Calculated properties

| crystal | space group | theory | formation energy [eV/atom] |
|---|---|---|---|
| La3Rh4Ga4 | No. 12 | r2SCAN | -0.80 |